DFT results

r²SCAN+rVV10 predicts that a surface In atom (bonded to 6 O; 1.7 Å below the adsorbate-free surface's top heavy atom) beside reacted acetylacetone (enol) (split into C5H7O2 (on In) and H (on O)) on hydroxylated cubic bixbyite In₂O₃(111) (3.4 bridging OH/nm²) (at a coverage of 0.56/nm²) (remark: other products may be lower) has a minimum In–O bond length of 2.12 Å and a longest In–O bond length of 2.26 Å.